TeSe₃O₈ in Ama2; HSE06+D3(BJ) (remark: doubtful: the cell and its end members may not have kept one structure); alloy formation enthalpy from the P42/mbc parent compounds SeO₂ and TeO₂: 2.352 meV/atom